First-principles data

| Crystal | Space group | System | Method | Remark | Surface energy [J/m2] |
|---|---|---|---|---|---|
| orthorhombic CoAlSi | Pnma | (212) face, spin polarization neglected | r²SCAN | - | 1.67 |
| Sc3GeN2 | P63/mmc | (10-10) surface | r²SCAN+rVV10 | - | 1.62 |
| ZnBeO2 | Pna21 | (210) surface | r²SCAN | - | 1.28 |
| tetragonal Fe2Pt | I4/mmm | (103) face | r²SCAN | - | 1.87 |
| orthorhombic La2AgAuCd | Cmmm | (311) face | r²SCAN | - | 0.84 |
| Th2Zn17-type Sm2Fe15Al2 | - | (21-31) face | r²SCAN | - | 1.96 |
| Y3CdN | Imma | (010) surface | r²SCAN | - | 1.22 |
| YBO3 | Pnma | (111) surface | r²SCAN | - | 1.02 |
| triclinic Ag2CdSiSe3S | P1 | (011) face | r²SCAN | - | 0.32 |
| Zn2Ge2AsP3 | C2 | (210) surface | r²SCAN | - | 0.88 |
| Pt2Bi3Sb | P21 | (010) surface | r²SCAN+rVV10 | - | 0.87 |
| hexagonal SrPt2B | P6222 | (21-31) face | r²SCAN | - | 1.16 |
| cubic Ag3ZrTe4 | P-43m | (311) face | r²SCAN | - | 0.37 |
| orthorhombic Li2B2S5 | Cmcm | (112) face | r²SCAN+rVV10 | - | 0.28 |
| trigonal NaNb6Se8 | P-3 | (11-20) face | r²SCAN | - | 0.81 |
| tetragonal Fe13Co3 | P4/mmm | (201) face | r²SCAN | - | 2.70 |
| Al2SbP | I-42d | (211) surface | r²SCAN+rVV10 | - | 1.01 |
| β-CdP2 | P43212 | (101) face | r²SCAN | - | 0.72 |
| Zr9S2 | I41/amd | (105) surface | r²SCAN | - | 1.69 |
| tetragonal Mn3Co4Al | I4/mmm | (104) face | r²SCAN | - | 2.57 |
| TaAs | I41md | (114) surface | r²SCAN | - | 2.14 |
| monoclinic BaSn3S4 | Pm | (11-1) face | r²SCAN | - | 0.29 |
| Cs2CoF5 | P4/mmm | (100) surface | r²SCAN | - | 0.22 |
| CaPd3Si2 | C2/m | (100) surface | r²SCAN | - | 1.20 |
| monoclinic Th3Pd2Ge4 | C2/m | (40-1) face | r²SCAN | - | 1.20 |
| cubic Ta2Co21B6 | Fm-3m | (100) face | r²SCAN | - | 3.02 |
| Hf6Zn7 | R-3m | (10-14) surface | r²SCAN | - | 1.90 |
| In2SnS | I-42d | (110) surface | r²SCAN | - | 0.39 |
| trigonal Sr3NiNb2O9 | P-3m1 | (01-12) face | r²SCAN | may be polar | 1.52 |
| perovskite KMgF3 | - | (211) face | r²SCAN | - | 0.88 |
| tetragonal FeCo4Ni4 | I4/mmm | (100) face | r²SCAN | - | 2.54 |
| orthorhombic ZrGe2 | Cmcm | (010) face | r²SCAN | - | 1.36 |